DFT results

Task: estimate the PBEsol result for polar orthorhombic (Pca21) ZrO2 with Gd on 6.25% of the cation sites, Sc on 6.25% of the cation sites and compensating vacancies on 3.12% of the O sites (stress-free, one quasi-random Zr28Gd2Sc2O62 cell, uniform polarization reversal with oxygen crossing the cation planes, through Pbcm) (remark: not checked against measurements; a more distorted form of the stress-free polar phase is lower).
Answer: ferroelectric switching barrier 137.1 meV per formula unit, energy of the switched state relative to the initial state, with the dopant sites unchanged -2.4 meV per formula unit and P$_{s}$ along c (ΔP/2) 69.8 μC/cm2

Task: estimate the PBEsol ΔSCF on r2SCAN+rVV10 geometries result for a C atom (bonded to H and 2 O) of intact adsorbed HCOOH on bare CoSi$_{2}$(111) slab whose topmost trilayer is Si–Co–Si (0.91 nm⁻² coverage) (remark: its lab check passed, but had no case like this; at best metastable, as a reacted form is lower).
Answer: E$_{B}$(C 1s) (E$_{F}$ = 0, calibrated to one experimental line) 287.34 eV

Q: What does DD-RSH-CAM give for a Ta$_{\mathrm{Y}}$ center in cubic Y$_{2}$O$_{3}$ (24d Wyckoff site with 6 oxygen neighbors, average site–O distance 2.28 Å) (remark: a charge may not be stable; the carriers may be the host's own)?
A: The lower limit of the stable charge states is -2 e.

Q: What does RPBE//rev-vdW-DF2 give for the reaction BH2F* → BHF* + H* on Ru(0001) (remark: a reactant or product has no intact minimum)?
A: The E$_{TS}$ − E(gas-phase reactant) is -1.54 eV.

Task: estimate the PBEsol result for tetragonal P42/nmc ZrO$_{2}$ with Be substituting 3.12% of the cation sites and charge-compensating vacancies on 1.56% of the O sites (polar-phase (001) in-plane lattice, ε$_{∥}$ = 0%, this phase in its lowest-energy epitaxial orientation, single quasirandom Zr$_{31}$BeO$_{63}$ supercell) (remark: the same calculation in r2SCAN+rVV10 missed its lab check; the tetragonal cell is distorted, and is tetragonal only on average).
Answer: tr(ε^S)/3 (static, relative) 43.6, out-of-plane static dielectric constant (constant strain, c axis in plane) 51.2, ε$_{min}$^S (static, smallest principal value) 20.9, middle principal static relative permittivity at fixed strain 48.8 and highest principal component of the static clamped-strain permittivity 61.1

Q: What does PBEsol give for a W vacancy in a stack of orthorhombic Hf0.5Zr0.5O2 between W(001) electrodes with 6.0 more O per nm² (interface 1, first electrode layer from the oxide, 2 oxygen and 6 tungsten neighbours, N = 7.5×10¹³ cm⁻²) (remark: one site in one model; includes another atom's leaving its site; includes a wider rearrangement of the stack; another form of the defect shifts it differently; only its sign was checked against measurements)?
A: The electron injection barrier shift (positive = EWF increase) is -0.18 eV.

Task: estimate the r2SCAN result for a Ru$_{\mathrm{i}}$ center in HfO$_{2}$ (#29) (in the lowest-lying minimum on its diffusion path) (remark: a rival form or path lies close; not checked against measurements).
Answer: relaxation volume of the defect with charge +1, electron chemical potential at the VBM 17.2 Å3 and relaxation volume ΔV$_{rel}$ of the +1 charge state, Fermi energy at the conduction band edge 18.9 Å3

Task: estimate the LC-ωPBE-D3(BJ)/SMD//B3LYP-D4 with no outer waters result for the aqueous conversion of [Cu(H3SiO4)(H2O)5]⁺ (octahedral, doublet, ligand bound by 1 O, protonated at O ×3) to [Cu(H3SiO4)(H2O)3]⁺ (square planar, doublet, ligand bound by 1 O, protonated at O ×3) (balanced by liquid water; ligand, in any protonation state: silicate) (remark: not checked against measurements).
Answer: ΔG° at 25 °C -5.6 kJ/mol

Q: What does r2SCAN give for an O atom (bonded to 2 Ga and 1 Zn; 2.56 Å from the defect) at interstitial H (charge -1; as H on metal; nearest metals Ga at 1.7 Å, Zn at 1.7 Å, Ga at 3.0 Å, In at 3.3 Å and Ga at 3.4 Å) in InGaZnO$_{4}$ in the amorphous phase (remark: such values missed their lab check; a learned potential made the glass; the structure isn't a minimum in HSE06; usually not the lowest form at this charge)?
A: The nuclear quadrupole coupling constant C_Q of ¹⁷O is 5.18 MHz and the EFG asymmetry parameter η is 0.52.

Q: What does harmonic transition-state theory on rev-vdW-DF2 give for I atom transfer from adsorbed Al(C$_{2}$H$_{5}$)I$_{2}$ to the Al-terminated Al$_{3}$Ta(110) surface, leaving Al(C$_{2}$H$_{5}$)I* (remark: this method missed its lab check on barriers)?
A: The log10(k$_{1}$/s⁻¹), forward step, T = 200 °C is 9.3, the log10(k$_{1}$/s⁻¹), forward step, T = 300 °C is 9.9, the log10(k$_{1}$/s⁻¹), forward step, T = 400 °C is 10.3, the lg(k$_{rev}$/s⁻¹) at 300 °C, site-normalised, unit coverages is 11.6 and the log10 of the reactive uptake coefficient per gas-surface collision at T = 300 °C is 0.0.

Q: What does r2SCAN give for an Ag atom dissolved interstitially in amorphous Hf$_{41}$Si$_{11}$N$_{48}$ (starting positions at the largest voids, after relaxation, mean over sites) (remark: a learned potential made the glass)?
A: The Ag Bader charge at the local minimum is -0.45 e, the Bader volume of Ag at rest is 21.6 Å3, the local magnetic moment of Ag in the relaxed position is 0.0 μ_B and the minimum interatomic distance to Ag at its resting site is 2.31 angstrom.

Task: estimate the r2SCAN+rVV10 result for wurtzite Al$_{0.75}$Sc$_{0.25}$N doped with 8.33% Y on the cation sites ((0001) layer biaxially strained by -3%, one Al$_{32}$Sc$_{12}$Y$_{4}$N$_{48}$ quasirandom cell, no configurational averaging).
Answer: V/N$_{cation}$ 22.82 Å3, lattice constant ratio (c/a) 1.631, internal parameter u averaged over the cell 0.3809 and in-plane film stress, averaged over the two in-plane directions (tensile > 0) -9.9 GPa